{"compound": "PtGe3", "space_group": "Cmce, No. 64", "method": "r2SCAN", "volume [Å3/atom]": 17.5}
{"compound": "Ag2CuP", "space_group": "Cmcm, No. 63", "method": "r2SCAN+rVV10", "volume [Å3/atom]": 16.0}
{"compound": "Mn2CuSrO5", "space_group": "P2/c, No. 13", "method": "r2SCAN+U", "volume [Å3/atom]": 11.5}
{"compound": "PbRuLa3", "space_group": "P63/mmc, No. 194", "method": "r2SCAN", "volume [Å3/atom]": 30.2}
{"compound": "ZnRb5GeBr3", "space_group": "P21/m, No. 11", "method": "r2SCAN", "volume [Å3/atom]": 40.6}
{"compound": "RuCu3O4", "space_group": "P-1, No. 2", "method": "r2SCAN", "volume [Å3/atom]": 11.4}
{"compound": "SrNiO4B", "space_group": "Pnma, No. 62", "method": "r2SCAN+U", "volume [Å3/atom]": 11.3}
{"compound": "CuMnRhO4", "space_group": "Imma", "method": "HSE06+D3", "volume [Å3/atom]": 10.3}
{"compound": "ZnIn2SiN4", "space_group": "I-4", "method": "r2SCAN", "volume [Å3/atom]": 12.7}
{"compound": "C5H4", "space_group": "P1, No. 1", "method": "r2SCAN+rVV10", "volume [Å3/atom]": 8.2}
{"compound": "WMoO5", "space_group": "P21/c", "method": "r2SCAN+rVV10", "volume [Å3/atom]": 11.5}
{"compound": "ordered GaTe0.5Se0.5", "space_group": "R3m, No. 160", "method": "r2SCAN+rVV10", "volume [Å3/atom]": 27.4}